Computed values

r2SCAN gives Al2Ga2AsSb3 (R3m) (-0.75% uniaxial strain parallel to [0001]) a lowest zone-center optical phonon frequency (negative if imaginary) of 39.91 1/cm. SevenNet-0 (machine-learned potential) gives NbMoCo10 intermetallic (R-3) a lowest zone-center optical phonon frequency (negative if imaginary) of 77.85 1/cm.